amorphous oxide of In and Zn in the atomic ratio 5:1, O atom (bonded to 3 In; 3.91 Å from the defect) at interstitial H (charge -1; as a hydroxyl; nearest metals In at 2.7 Å, In at 2.7 Å, In at 2.9 Å, In at 3.3 Å and In at 3.3 Å) / DFT-r2SCAN (remark: such values missed their lab check; a learned potential made the glass; metals trap two of the electrons, and in HSE06 such forms are almost never as stable as charge +1; includes a lasting rearrangement of the glass) / quadrupole coupling C_Q of ¹⁷O 5.08 MHz / field-gradient asymmetry η 0.35
amorphous oxide of In and Ga in the atomic ratio 2:1, O atom (bonded to 2 In and 1 Ga at 1.82 to 2.08 Å), defect-free, quenched sample 8 / LAK on r2SCAN geometries (remark: such values missed their lab check; a learned potential made the glass) / quadrupole coupling C_Q of ¹⁷O 5.33 MHz
amorphous InGaZnO_x (In/Ga/Zn molar ratio 1/4/1), O atom (bonded to 3 Ga; 2.96 Å from the defect) at an O vacancy (charge +2; the missing O was bonded to 2 Ga and 2 Zn; nearest metals Ga at 2.0 Å, Zn at 2.4 Å, Ga at 2.8 Å, Zn at 2.9 Å and Zn at 3.3 Å) / DFT-r2SCAN (remark: such values missed their lab check; a learned potential made the glass) / quadrupole coupling C_Q of ¹⁷O 5.20 MHz / field-gradient asymmetry η 0.45
amorphous oxide of In and Ga in the atomic ratio 1:1, O atom (bonded to 3 In and 1 Ga; 2.48 Å from the defect) at an O vacancy holding one H (charge -1; as H on metal; the missing O was bonded to 3 In and 1 Ga; nearest metals Ga at 1.9 Å, In at 2.4 Å, In at 2.6 Å, In at 2.7 Å and In at 3.1 Å) / LAK on r2SCAN geometries (remark: such values missed their lab check; a learned potential made the glass; it may ionize in a larger cell; metals trap two of the electrons, and in HSE06 such forms are almost never as stable as charge +1; includes a lasting rearrangement of the glass; the sign means little, as η is near 1) / quadrupole coupling C_Q of ¹⁷O -2.76 MHz